Calculated properties

Within rev-vdW-DF2, the formation of 2 H* from surface-bound H₂ on the (110) facet of Mo with an adlayer of 2.3 acetylacetonate ligands per nm² (1.75 nm² cell, acac: acetylacetonate) (remark: the layer has a lower arrangement that the search missed) is found to have a H–H distance at the transition state (breaking bond) of 1.13 Å, a modulus of the imaginary harmonic frequency of the transition structure on a rigid slab of 924 cm-1, a transition-state net Bader charge of the adsorbate of -0.36 e and a zero-point energy contribution to the forward activation barrier of -0.08 eV. the reaction H2* + Cl* → HCl* + H* on Ru/Si-terminated CsCl-type RuSi(110) precovered with 8.2 Cl per nm² (lateral cell area: 0.97 nm²) was studied in rev-vdW-DF2 (remark: the layer has a lower arrangement that the search missed; the surface itself rearranges; the layer rearranges into a higher form than its reference, and a lower one may exist; the search may have missed a lower arrangement of the layer), where its H–H distance at the transition state (breaking bond) equals 1.12 Å, its H-Cl bond length in the transition state (forming bond) equals 1.50 Å, its modulus of the imaginary harmonic frequency of the transition structure on a rigid slab equals 581 cm-1, its transition-state net Bader charge of the adsorbate equals -0.28 e and its zero-point energy contribution to the forward activation barrier equals -0.10 eV. H₂* dissociation to 2 H* on Rh(211) pre-covered with 7.5 O atoms/nm² (lateral cell area: 1.07 nm²) was studied in rev-vdW-DF2, where its H–H distance at the transition state (breaking bond) equals 1.20 Å, its modulus of the imaginary harmonic frequency of the transition structure on a rigid slab equals 553 cm-1, its transition-state net Bader charge of the adsorbate equals -0.01 e and its zero-point energy contribution to the forward activation barrier equals -0.05 eV.